Calculated properties

ωB97X-D3(BJ) predicts that the reactant complex of the gas-phase oxidative addition IrH(PF3)3 + NH3 → IrH2(NH2)(PF3)3 (singlet) has a scissile N–H bond distance of 1.02 Å, a Mayer bond order for the nitrogen–hydrogen bond that undergoes cleavage in the reaction of 0.96, an Ir–N separation for the bond created by the reaction of 2.22 Å, a Mayer bond order of the Ir–N bond formed in the reaction of 0.37, an Ir–H separation for the bond created by the reaction of 2.76 Å and a Mayer bond order of the Ir–H bond formed in the reaction of 0.00.

r2SCAN-D4//ωB97X-D3(BJ) gives gaseous AlMe2(iPr-amd) (name: (N,N'-diisopropylacetamidinato)dimethylaluminium) (remark: not checked against measurements) an IE_v of 7.54 eV and an adiabatic ionisation energy of 7.28 eV.

HSE06 gives Hf_Si near the o-Hf0.5Zr0.5O2(100)/a-SiO2 interface (1.2 Å into the amorphous SiO2 from interface 2, at a site bonded to 4 O) (remark: one site in one model) a total spin moment in charge state 0 of 0.00 μB, a nearest-neighbor distance of the Hf atom, to O, charge state 0 of 1.965 Å and an IAO charge on the hafnium atom (q = 0) of 1.60 e.

r²SCAN predicts that W on Si's site near the interface of pseudomorphic Si0.75Ge0.25 on Si(001) (2.0 Å into the Si from interface 1, at a site bonded to 4 Si) (remark: one site in one model) has a spacing of the (q/q−1) and (q+1/q) charge transition levels, U_eff = ε(q/q−1) − ε(q+1/q), at q = -1 of 0.20 eV.

r²SCAN gives P bound to the Si vacancy in CoSi2 (Fm-3m) (P next to 4 Co and 6 Si) a Bader charge on P of -0.33 e and a V_Bader(P) of 14.7 Å³.

r²SCAN predicts that an H atom (neighbours In at 2.04 Å (which has 5 O), In at 2.08 Å (4 O), In at 2.44 Å (5 O); nearest O at 2.65 and 2.69 Å) at an O vacancy holding one H (charge +1; as H on metal; the missing O was bonded to 4 In; nearest metals In at 2.2 Å, In at 2.3 Å, In at 2.3 Å, In at 2.6 Å and In at 3.9 Å) in In2O3 with an amorphous structure (remark: such values missed their lab check, which had only other elements; a learned potential made the glass) has a ²H QCC (C_Q) of -0.025 MHz and a η (EFG) of 0.48.

r²SCAN gives an O atom (bonded to 3 In at 2.02 to 2.07 Å) in amorphous indium zinc oxide with an atomic In:Zn ratio of 5:1 (defect-free, quenched sample 3) (remark: such values missed their lab check; a learned potential made the glass) a ¹⁷O quadrupole coupling constant (C_Q) of 4.70 MHz and a η (EFG) of 0.37.

r²SCAN predicts that amorphous In-Ga oxide (In:Ga = 1:1) (defect-free) (remark: such values missed their lab check; a learned potential made the glass) has an average magnitude of the ⁷¹Ga quadrupole coupling constant C_Q, maximum of 8 quenched samples of 17.6 MHz and a 1σ sample-to-sample spread in the mean absolute ⁷¹Ga quadrupolar coupling constant C_Q across 8 quenched samples of 0.8 MHz.

TASK on r2SCAN geometries predicts that ZnO (P63mc) with Sc on 1.39% of the Zn sites (5.9×10²⁰ cm⁻³) (periodic array of neutral dopants, at the undoped r2SCAN lattice, no spin-orbit coupling) (remark: the same calculation in HSE06 missed its lab check) has a calculated ΔEg (undoped host, same electron density, jellium background) of -0.029 eV, an optical band gap widening (undoped host, same electron concentration, jellium background) of 0.857 eV, a m*e,opt of the undoped host at matched carrier density with jellium compensation of 0.397 m_e and an unscreened plasma frequency of the undoped host with the same number of electrons in a jellium background of 1.43 eV.

DD-PBE0 on HSE06 geometries gives a pair made of a C substitutional on O and a Ti substitutional on Zr (C_O–Ti_Zr) in monoclinic ZrO2 (P21/c) (charge +1, spin 1/2, on the O site with 3 Zr at a mean 2.09 Å, about C1 symmetry, nucleus: Ti with 1 C at 1.97 Å and 6 O at 1.98 to 2.28 Å, part of the defect, 1.97 Å from the atom with the most spin) (remark: this charge is never the stable one) a net unpaired spin inside the atomic Voronoi polyhedron of 0.092 electrons.

LAK on r2SCAN geometries predicts that an O atom (bonded to 1 In, 1 Ga and 1 Zn; 2.92 Å from the defect) at an O vacancy holding one H (charge +1; as H on metal; the missing O was bonded to 1 In, 1 Ga and 1 Zn; nearest metals Zn at 1.8 Å, In at 2.0 Å, Ga at 2.5 Å, Ga at 3.3 Å and In at 3.7 Å) in InGaZnO4 (amorphous, quench rate = 3 K/ps) (remark: such values missed their lab check; a learned potential made the glass; the sign means little, as η is near 1) has a ¹⁷O quadrupole coupling constant (C_Q) of 3.34 MHz.

HSE06 gives Te at the S site of a free-standing 2H-phase Janus MoSSe monolayer an equilibrium charge state at midgap of 0.00 e and an only stable charge state q of 0.00 e.

HSE06-D3(BJ)//r2SCAN+rVV10 with a CCSD(T) cluster correction predicts that the etch step (*O)SiF3 + Cl(g) → *O• + SiClF3(g) (Cl• breaking the last Si-O back bond, from the Si side; once the site has reacted with 2 HF) on amorphous SiO2 with 4.1 F per nm² (at a site where one Si atom starts bonded to F at 1.56, F at 1.57, F at 1.57, O at 1.60 Å, 1.45 nm² cell) (remark: this method missed its lab check on barriers; one patch of a glass that a learned potential made; one site of one small amorphous model; semilocal DFT tends to lower or remove radicals' barriers; the surface is metastable, as it has a lower form) has a forward activation barrier starting from the adsorbed reactant of 1.93 eV, a reverse barrier from the adsorbed products of 0.45 eV and a maximum energy climb along the path through desorption, from any state to a later one of 2.00 eV.

r2SCAN+rVV10 gives pyridine adsorbed on fluorinated rutile GeO2(110), with 5.6 terminal F and 5.6 bridging F per nm² (coverage 0.93 per nm², intact) (remark: not checked against measurements; the gap nearly closes, so it's sensitive to the cell and method; depends on the slab's thickness) an adsorption energy (negative if bound) of -0.56 eV.

G0W0 from r2SCAN + r2SCAN relaxation energies gives a K substitutional on Ga (K_Ga) in luzonite-type Ga0.75Al0.25As (an ordered alloy) (remark: not converged with the cell's size; not checked against measurements) a charge-state transition level (−/2−) referenced to the VBM of 0.97 eV.

LC-ωPBE-D3(BJ)/SMD//B3LYP-D4 predicts that the aqueous cleavage of the Si-N bond of Si(CH2SiH3)(OH)2-NHSiH3 (a cluster model of SiCN) by F⁻ with NH4⁺ (3 further explicit waters, etchant at 1 mol/L, its parts already together, associative path) (remark: this method missed its lab check; ωB97M-V's Si-N barriers are far below those from measured etch rates) has a Δ‡G at 25 °C (greatest increase from the reactants or any preceding local minimum) of 55.5 kJ mol⁻¹ and a decadic logarithm of the Eyring–Polanyi rate per bond in s⁻¹ at 25 °C with the pre-formed etchant complex at 1 mol dm⁻³ of 3.1.